DFT results

[r2SCAN on HSE06 geometries] monoclinic zirconium dioxide, Sc–Nb complex (Sc(Zr)–Nb(Zr)), charge -1, spin 1/2, about C1 symmetry, nucleus: Zr with 7 O at 2.06 to 2.27 Å, 3.32 Å from the atom with the most spin (remark: hardly checked against measurements for such a metal; the isotropic part is numerically unsure by about 3 MHz; the isotropic part lacks core polarization; in a test radical the isotropic part was over 25% off the all-electron value): isotropic ⁹¹Zr hyperfine coupling a = -3.29 MHz